formula, space group, system, method, remark, E_surf [J m⁻²]
monoclinic magnesium metagermanate (MgGeO3), C2/m, "(001)-oriented surface, 18.7 Å film", DFT-LDA, doubtful: it includes the strain energy of another functional's geometry, 0.93
tetragonal ordered Ta0.5Nb0.5Te4(100) surface, P422, 19.4 Å film, GGA-PBE, doubtful: it includes the strain energy of another functional's geometry, 0.02
C54-titanium disilicide(100) surface, -, 4.8 Å film, PET-OMat-S (machine-learned potential), -, 1.93
orthorhombic Sc2AlN3(001) surface, Immm, 18.5 Å film, PET-OMat-S (machine-learned potential), -, 2.49
vacancy-ordered double perovskite cesium hexachlorostannate(110) surface, -, 14.6 Å film, r2SCAN meta-GGA, -, 0.12
Cu3Au-type VIr3(111) surface, -, 4.4 Å film, GGA-PBE, doubtful: it includes the strain energy of another functional's geometry, 2.69
cubic NiAg3(111) surface, Pm-3m, 11.3 Å film, WC, doubtful: it includes the strain energy of another functional's geometry, 1.16
tetragonal LaCu2Sn2(100) surface, P4/nmm, 9.0 Å film, DFT-LDA, doubtful: it includes the strain energy of another functional's geometry, 1.19